First-principles data

[r²SCAN+rVV10] (103)-oriented In₃Sb₂Te surface (Immm, no. 71): work function = 4.58 eV
[r²SCAN] PaSc2Fe (Pnma), (031) surface: work function = 3.60 eV
[r²SCAN] Sr3ZnIn (P21/m), (100) surface: work function = 2.62 eV
[r²SCAN+rVV10] (001)-oriented L10 NiPt surface: work function = 4.31 eV
[r²SCAN] BaCaSn2 (Cmcm), (130) surface: work function = 2.53 eV
[r²SCAN] (010)-oriented Ho₅SiS₅ surface (C2/m, no. 12): work function = 3.30 eV
[r²SCAN+rVV10] (110)-oriented Y₅AuTe₄ surface (I4/m, no. 87): work function = 3.29 eV
[r²SCAN] Nb5Al (Cmmm), (131) surface: work function = 4.53 eV
[r²SCAN] (100)-oriented SrPd₂Ga₂ surface (P4/nmm, no. 129): work function = 3.67 eV
[r²SCAN] (130)-oriented Hf₃SiN surface (Cmcm, no. 63): work function = 3.91 eV
[r²SCAN] (011̄5)-oriented Au₄Cd₁₀As surface (R3̄m, no. 166): work function = 3.91 eV
[r²SCAN] (0001)-oriented NaZr₃Te₆ surface (P3̄1m, no. 162): work function = 3.07 eV
[r²SCAN] Tm4S3 (Cmmm), (201) surface: work function = 2.62 eV
[r²SCAN] (510)-oriented Co₃Sn₄ surface (C2/m, no. 12): work function = 4.41 eV
[r²SCAN] (102)-oriented CaCu₂Si₂ surface (I4/mmm, no. 139): work function = 3.54 eV
[r²SCAN+rVV10] (010)-oriented ZrSn₂ surface (Fddd, no. 70): work function = 4.49 eV
[r²SCAN] (112)-oriented LaHfPd₆ surface (P4/mmm, no. 123): work function = 4.04 eV
[r²SCAN] (110)-oriented Sc₂S surface (P4/nmm, no. 129): work function = 3.12 eV
[r²SCAN] (310)-oriented La₅Hg₂ surface (C2/c, no. 15): work function = 2.99 eV
[r²SCAN] (112̄)-oriented Mg₂In₆Sn surface (P1̄, no. 2): work function = 3.88 eV
[r²SCAN] PrTl2 (Cmmm), (010) surface: work function = 3.21 eV
[r²SCAN] Zr4Zn2O (P4/mmm), (103) surface: work function = 4.15 eV
[r²SCAN] (112)-oriented Hf₂Ni₂Rh₄B surface (I4/mmm, no. 139): work function = 4.13 eV
[r²SCAN] (110)-oriented HfTaTc₂ surface (Fm3̄m, no. 225): work function = 4.45 eV